Formula & Symmetry & Case & Method & Mean density of states in a window of roughly ±0.2 eV centred on E$_{F}$ [states/eV per atom] \\
\hline
NbV$_{6}$ & R$\bar{3}$, rhombohedral & cell parameters taken from Ta$_{6}$Nb & BEEF-vdW & 2.122 \\